Within r2SCAN+rVV10, Rb2Ni3Te4 (Fmmm) is found to have a calculated electronic band gap of 0.34 eV.
tetragonal AlCu3La2Ge4 (P-4m2, no. 115) was studied in r²SCAN, where its intraband plasma frequency equals 2.99 eV, its r.m.s. Fermi speed equals 6.14 ×10⁵ m/s, its λ × ρ0 equals 40.3 ×10⁻¹⁶ Ω m², its minimum plasma frequency equals 1.46 eV, its highest plasma frequency ωp in any direction equals 3.51 eV and its figure of merit ρλ along the optimal transport axis equals 30.9 ×10⁻¹⁶ Ω m².
Within r2SCAN+U, cubic PuInK2O6 (Fm-3m, no. 225) is found to have a total magnetic moment per atom of 0.00 μB per atom.
monoclinic AuPtTe4 (C2/m, no. 12) was studied in r2SCAN+rVV10, where its Te 5p electron count per atom (filled states) equals 4.1 and its Te 5p-band center vs. EF (occupied states) equals -3.71 eV.
monoclinic Tl2KCl4 (C2/m, no. 12) was studied in r2SCAN+rVV10, where its electron density-of-states effective mass equals 3.2 m0, its effective conduction band density of states (300 K) equals 1.5e+20 cm⁻³, its energy separation between the two lowest conduction bands equals 1.27 eV, its mh* equals 2.4 m0, its mh* (DOS) equals 3.8 m0 and its Nv at 300 K equals 1.8e+20 cm⁻³.
Within r2SCAN + spin-orbit coupling, orthorhombic FeLuH5 (Cmcm, no. 63) is found to have a r2SCAN+SOC band gap of 1.50 eV.
GdCu (Pm-3m) was studied in r²SCAN, where its bulk modulus B equals 71 GPa.
monoclinic VNiCa2O6 (P2_1/m, no. 11) was studied in r2SCAN+U, where its PDOS(EF) of calcium 3d orbitals per eV per atom of Ca equals 0.008, its PDOS(EF) of nickel 3d orbitals per eV per atom of Ni equals 0.33, its PDOS(EF) of vanadium 3d orbitals per eV per atom of V equals 0.040 and its PDOS(EF) of oxygen 2p orbitals per eV per atom of O equals 0.18.
Within r2SCAN+rVV10, monoclinic C20H14OS (P2_1/m, no. 11) is found to have an E above hull of 198 meV atom⁻¹, a cohesive energy of 5.35 eV/atom and a ρ_calc of 1.43 g/cc.
monoclinic La6GeBi2Te3 (C2/m, no. 12) was studied in r2SCAN+rVV10, where its Ge 4p-band center vs. EF (occupied states) equals -1.41 eV, its Bi 6s electron count per atom (filled states) equals 1.5, its Bi 6s-band center vs. EF (occupied states) equals -10.80 eV, its Bi 6p electron count per atom (filled states) equals 3.7, its Bi 6p-band center vs. EF (occupied states) equals -2.24 eV and its Te 5s electron count per atom (filled states) equals 1.6.
Within r²SCAN, YPt2Cu3 (Imm2) (remark: metallic, and in good metals electrons carry most of the heat) is found to have a κe (Wiedemann–Franz, 300 K) of 46 W/m·K, a Pugh ratio (K/G) of 2.65, a longitudinal speed of sound of 4.29 km s⁻¹, a speed of sound (transverse waves) of 2.15 km s⁻¹, an average sound velocity of 2.41 km s⁻¹, a Debye temperature of 286 K and a glass limit of κ_lat of 0.76 W/m·K.
NpHCl5 (C2/c) was studied in r2SCAN+rVV10, where its Np 6d electron count per atom (filled states) equals 2.1, its Np 5f electron count per atom (filled states) equals 3.9, its normalized first moment of the occupied Np 5f projected density of states about the VBM equals -0.84 eV, its H 1s electron count per atom (filled states) equals 0.5, its normalized first moment of the occupied H 1s projected density of states about the VBM equals -6.17 eV and its Cl 3p electron count per atom (filled states) equals 5.2.
rhombohedral LuTlS2 (R-3m, no. 166) was studied in r2SCAN shifted to the HSE06 gap, where its refractive index for 589 nm light polarised normal to the c axis equals 2.74 and its c-axis refractive index at 589 nm equals 2.86.
tetragonal In4CuNi (P4/mmm, no. 123) was studied in r²SCAN (remark: metallic, and in good metals electrons carry most of the heat), where its κe (Wiedemann–Franz, 300 K) equals 140 W/m·K, its Pugh ratio (K/G) equals 2.13, its longitudinal speed of sound equals 4.08 km s⁻¹, its speed of sound (transverse waves) equals 2.19 km s⁻¹, its average sound velocity equals 2.45 km s⁻¹, its Debye temperature equals 268 K and its glass limit of κ_lat equals 0.64 W/m·K.
Within r²SCAN, hexagonal Rh6ZrGe4 (P-6m2, no. 187) is found to have a G of 76.9 GPa, an elastic modulus of 206 GPa, a Poisson coefficient of 0.34, a ρ_calc of 10 g/cc, a bulk modulus of 210 GPa and a universal anisotropic index of 0.21.
rhombohedral Ru4Bi3YO14 (R-3m, no. 166) was studied in r²SCAN, where its N(EF) equals 0.26 per eV per atom.